Calculated properties

We ran GGA-PBE on a (11-20)-oriented In₃PSb₂ surface [P3m1] (film thickness 4.5 Å) (remark: doubtful: it includes the strain energy of another functional's geometry) and found that its surface energy per unit area is 0.32 J/m2.
When the (11-20) surface of MgZnSe2 [R3m] (8.2 Å film) is calculated with LDA (remark: doubtful: it includes the strain energy of another functional's geometry), the surface energy per unit area is 0.52 J/m2.
When a (100)-oriented RuB2-type B₂Os surface (film thickness 8.6 Å) is calculated with GGA-PBEsol, the surface energy per unit area is 2.75 J/m2.
We ran r²SCAN on a (100)-oriented GeSiW surface [Cmmm] (film thickness 4.7 Å) (remark: doubtful: it includes the strain energy of another functional's geometry) and found that its surface energy per unit area is 2.00 J/m2.
We ran PBE+D3 on the (010) surface of In2GaAsSb2 [Imm2] (13.5 Å film) (remark: doubtful: it includes the strain energy of another functional's geometry) and found that its surface energy per unit area is 0.54 J/m2.
When the (100) surface of KLaPdO3 [C2/m] (6.5 Å film) is calculated with GGA-PBE, the surface energy per unit area is 0.50 J/m2.
When a (100)-oriented Bi₂NbO₈V surface [I-4m2] (film thickness 11.1 Å) is calculated with PET-MAD-S 1.6+D3(BJ) (machine-learned potential), the surface energy per unit area is 0.53 J/m2.
We ran GGA-PBEsol on a (001)-oriented F₄K₂Pd surface [I4/mmm] (film thickness 12.8 Å) (remark: doubtful) and found that its surface energy per unit area is 0.22 J/m2.
When a (100)-oriented NdRh₂Si₂ surface [I4/mmm] (film thickness 4.1 Å) is calculated with optB88-vdW (remark: doubtful: it includes the strain energy of another functional's geometry), the surface energy per unit area is 1.98 J/m2.
We ran PET-OMat-S (machine-learned potential) on a (001)-oriented Al₃Ru₂ surface [I4/mmm] (film thickness 14.4 Å) and found that its surface energy per unit area is 1.16 J/m2.
We ran r2SCAN+SOC on a (110)-oriented B₅CLa surface [P4mm] (film thickness 5.9 Å) (remark: doubtful: it includes the strain energy of another functional's geometry) and found that its surface energy per unit area is 2.03 J/m2.
When a (001)-oriented B20 MnSi surface (film thickness 6.7 Å) is calculated with LDA (remark: doubtful: it includes the strain energy of another functional's geometry), the surface energy per unit area is 2.85 J/m2.
We ran GGA-PBE on a (100)-oriented CuLiS₂ surface [Pnnm] (film thickness 11.7 Å) (remark: doubtful: it includes the strain energy of another functional's geometry) and found that its surface energy per unit area is 0.23 J/m2.
We ran PET-MAD-S 1.6 (machine-learned potential) on a (010)-oriented PdSi₂Ti surface [P2₁/m] (film thickness 7.0 Å) and found that its surface energy per unit area is 1.29 J/m2.
We ran GGA-PBE on the (010) surface of HfZrO4 [Pc] (15.2 Å film) and found that its surface energy per unit area is 1.68 J/m2.
We ran PET-OMAD-S (machine-learned potential) on a (11-20)-oriented ordered In₀.₅Al₀.₅P surface [R3m] (film thickness 8.0 Å) and found that its surface energy per unit area is 0.79 J/m2.
Experimentally, CNb (Fm-3m) has a mean surface energy of 2.35 J/m². We ran PET-OMAD-S (machine-learned potential) on a (001)-oriented rocksalt CNb surface [Fm-3m] (film thickness 11.2 Å) and found that its surface energy per unit area is 1.45 J/m2.
We ran GGA-PBEsol on a (100)-oriented Ge₂NbSi₂Ti surface [C2] (film thickness 6.4 Å) and found that its surface energy per unit area is 1.95 J/m2.
When a (11-20)-oriented AlB2-type B₂Mg surface [P6/mmm] (film thickness 4.6 Å) is calculated with PBE+D3(BJ) (remark: doubtful: it includes the strain energy of another functional's geometry), the surface energy per unit area is 3.04 J/m2.
We ran PET-OMat-S (machine-learned potential) on a (010)-oriented HfPtSi surface [Pnma] (film thickness 7.7 Å) and found that its surface energy per unit area is 2.13 J/m2.
When a (11-20)-oriented CdMgO₄Zn₂ surface [P3m1] (film thickness 6.7 Å) is calculated with GGA-PBE, the surface energy per unit area is 0.81 J/m2.
In experiments on HAlO2 (boehmite, Cmcm), the mean surface energy is 0.5 J/m² (surface enthalpy). We ran GGA-PBEsol on the (010) surface of diaspore (HAlO2) [Pnma] (7.1 Å film) and found that its surface energy per unit area is 1.84 J/m2.
When a (010)-oriented Cd₄PbS₅ surface [C2/m] (film thickness 7.8 Å) is calculated with r²SCAN, the surface energy per unit area is 0.56 J/m2.
When a (11-20)-oriented Al₄CuPt surface [R-3m] (film thickness 4.1 Å) is calculated with r2SCAN+SOC (remark: doubtful: it includes the strain energy of another functional's geometry), the surface energy per unit area is 1.47 J/m2.